Co₆OF₁₁ in P1
functional: HSE06
calculated bandgap: 2.8 eV

KZrSnF₇ in Pmna
functional: HSE06
calculated bandgap: 5.2 eV